First-principles data

Crystal & System & Method & Remark & KIE (k$_H$/k$_D$) of the reverse reaction at 125 °C & KIE (k$_H$/k$_D$) of the reverse reaction at 400 °C \\
\hline
regular O atom near the interface of SiO2 on 4H-SiC(1-100) & 2.0 Å into the amorphous SiO2 from interface 1, total charge +1, reaction: among the atoms of H in a bond of the channel, a step that breaks C-H and forms O-H & r²SCAN + harmonic transition-state theory & one path at one site in one model; a more direct path may be much lower; the products have a lower arrangement; only H's modes are counted; no tunnelling; not checked against measurements & 2.8 & 1.9 \\
Si dangling bond with three N back-bonds near the SiO$_2$-on-Si$_3$N$_4$ interface & 2.0 Å into the amorphous Si3N4 from interface 1, total charge +1, reaction: Si-H → bare Si + H on a nearby anion & r²SCAN + harmonic transition-state theory & one path at one site in one model; only H's modes are counted; no tunnelling; not checked against measurements & 4.2 & 2.4 \\
trivalent Ge center back-bonded to two Ge atoms and one O atom near the Ge(001)/Al$_2$O$_3$ interface & 0.9 Å into the Ge from interface 1, the upper (001) face of Ge against Al2O3, total charge -1, reaction: Ge-H + H in a bond of the channel → bare Ge + H2 & r²SCAN + harmonic transition-state theory & one path at one site in one model; only H's modes are counted; no tunnelling; not checked against measurements & 2.5 & 2.2 \\
•Si≡SiO2 dangling-bond center close to the interface between SiO$_2$ and (110)-oriented Si$_{0.75}$Ge$_{0.25}$ biaxially strained to Si & 1.4 Å into the amorphous SiO2 from interface 1, total charge 0, reaction: Si• + H2S → Si-SH + H & r²SCAN + harmonic transition-state theory & one path at one site in one model; the bonds that change differ from those named; the released atom ends up bonded, not free; may include a change elsewhere in the stack; only H's modes are counted; no tunnelling; not checked against measurements & 2.4 & 1.8 \\